Simulation summary

Task: estimate the DFT (PBEsol) result for TaTe₄ (P4/mcc, #124) (ε_biax = -2.4% in the (001) plane) (remark: without LO-TO splitting).
Answer: highest zone-center phonon 186 cm-1

Task: estimate the LDA+U result for CoNiF4 (Cmmm).
Answer: largest spin moment on one atom 2.668 μB

Task: estimate the PET-OMAD-S+D3(BJ) (machine-learned potential) result for Mg₃Se₂Te (P6₃mc, #186).
Answer: shear modulus (Hill average) 11.49 GPa, Young's modulus (Hill average) 31.76 GPa, elastic constant C11 61.96 GPa, elastic constant C12 40.82 GPa, elastic constant C13 34.00 GPa and elastic constant C33 62.45 GPa

Q: What does r2SCAN+D4 give for BiSbSe₂I₂ (Pmn2₁, #31)?
A: The theoretical band gap is 1.6 eV.